Simulation summary

In experiments on unstrained BiK3 (P63/mmc), the density is 2.98 g/cm³.
Q: What does r2SCAN give for cubic BiK₃ (Fm-3m) (ε_[110] = +2%, uniaxial)?
A: The density is 3.368 g/cm³, the mean distance to the nearest neighbour is 3.723 Å, the shortest distance from Bi to its first shell of neighbours is 3.721 Å, the longest distance from Bi to its first shell of neighbours is 3.757 Å and the mean transverse strain is -0.529 %.

Q: What does r2SCAN give for CdPbS₂ (P3m1)?
A: The density is 5.318 g/cm³, the mean distance to the nearest neighbour is 2.617 Å, the lattice constant a is 4.197 Å, the lattice constant c is 7.854 Å and the mean distance from the S site to its first shell of neighbours is 2.649 Å.

Task: estimate the PBE result for SnSi3O8 (C2).
Answer: density 2.800 g/cm³, mean distance to the nearest neighbour 1.657 Å, lattice constant a 7.329 Å, lattice constant b 7.298 Å, lattice constant c 7.339 Å and β of the conventional cell 90.43 °

Task: estimate the PBE+D3(BJ) result for WSSe (P-6m2) (P-6m2 configuration, 7% heteroatomic pairs).
Answer: density 8.778 g/cm³, mean distance to the nearest neighbour 2.463 Å, lattice constant a 3.215 Å and lattice constant c 24.93 Å